compound  symmetry  system  theory  theoretical electronic band gap [eV]
ordered Sc0.75Ga0.25N  R-3m  on the lattice of Sc3InN4  LDA (VWN)  0.5
IrVSi  F-43m  -  GW (G₀W₀@PBE)  0.7